DFT results

| Compound | Symmetry | System | expt. | Method | E_vac − E_CBM [eV] |
|---|---|---|---|---|---|
| rutile HfO2 | P42/mnm | (001) surface, 8.1 Å film | HfO2 (phase not stated): electron affinity 2.5 eV | HSEsol | 1.8 |
| InAlSb2 | R3m | (11-20) surface, 11.2 Å film | - | PBEsol | 4.2 |
| ordered Sn0.75Ge0.25S2 | #10 | 2D form, 1 layer | - | r2SCAN+D3(BJ) | 5.4 |
| MgPb3O4 | #107 | 2D form, 2 layers | - | vdW-DF-C09 | 1.9 |
| AgP2SbSe6 | #5 | 2D form, 2 layers | - | PBE+D3(BJ) | 4.3 |
| ZnWO4 | P2/c | (001) surface, 5.0 Å film | - | HSE06@PBE | 3.4 |
| BaBiO2Cl(1 0 0) | #63 | 8.7 Å film | - | PBE | 3.1 |
| LiYS2(11-20) | #166 | 7.7 Å film | - | PBE | 2.8 |